First-principles data

| formula | space group | case | theory | remark | result | lab value |
|---|---|---|---|---|---|---|
| KAs2Te | No. 62 | - | HSE06 | - | theoretical band gap 1.34 eV | - |
| KSbS3 | No. 7 | - | r2SCAN+rVV10 | - | magnetic moment per atom 0.00 μ_B/atom | - |
| BeMnF4 | I41/a | - | r2SCAN+U | - | largest atomic magnetic moment 4.37 Bohr magnetons; net magnetization 0.99 T; ferromagnetic stabilization energy relative to the lowest competing magnetic order 0.0 meV per magnetic atom | - |
| OsIr4Cu3 | No. 187 | - | r2SCAN | - | volume per atom 13.4 Å³ per atom | - |
| Co21Sn2B6 | No. 225 | - | r2SCAN | the magnetic order is undecided | magnetic moment per atom 0.92 μ_B/atom | saturation moment per atom 0.514 μB (tau (Cr23C6 type), per Co atom, extrapolated to 0 K and infinite field) |
| Mg4(SO2)(SO4)4 | P21/m | - | r2SCAN+rVV10 | - | formation energy from the elements -2.02 eV/atom | - |
| Na4Tl3FeO8 | No. 12 | - | r2SCAN+U | - | largest atomic magnetic moment 4.02 Bohr magnetons; net magnetization 0.00 T; ferromagnetic stabilization energy relative to the lowest competing magnetic order -3 meV per magnetic atom | - |
| pyrite-type MnSe2 | - | - | HSE06 | - | theoretical band gap 1.73 eV | - |
| Na2BaGeTe4 | I-42m | - | r2SCAN+rVV10 | - | K0 26 GPa | - |
| CaBiO2Cl | Cmcm | - | HSE06+D3 | - | theoretical lowest direct bandgap 4.94 eV; density ρ 5.96 g/cm3; E_hull (compound itself excluded from the hull) 13 meV per atom | - |
| TlF3 | No. 62 | - | r2SCAN | - | theoretical lowest direct bandgap 2.03 eV | - |
| Pt(BF4)F | P4/n | - | r2SCAN | - | magnetic moment per atom 0.00 μ_B/atom | - |
| FeI2 | C2/m | - | r2SCAN+U+rVV10 | - | volume per atom 32.3 Å³ per atom | - |
| Fe3CoSi4 | No. 146 | without spin polarization | r2SCAN | - | formation energy from the elements -0.30 eV/atom | - |
| K2LiScP2 | Ibam | - | r2SCAN | - | r2SCAN high-frequency relative permittivity 5.31 | - |
| VF3 | No. 167 | - | r2SCAN+rVV10 | - | magnetic moment per atom 0.50 μ_B/atom | - |